DFT results

formula, system, method, remark, share of the conduction band edge on Sn [%], spin splitting of the conduction band edge (minority minus majority) [eV]
2H-MoSe₂ (P63/mmc) substitutionally doped with tin to 6.7×10²⁰ cm⁻³ (4.17% of the molybdenum sites), "layered bulk, neutral dopants in a periodic supercell, undoped r2SCAN+rVV10 lattice parameters, without SOC", r²SCAN on r²SCAN+rVV10 geometries, not checked against measurements, 1.6, 0.112